[r2SCAN] Y2CoAl4Ge2(1 0 1) surface in I4/mmm, 8.0-Å-thick slab: E_surf = 1.56 J/m²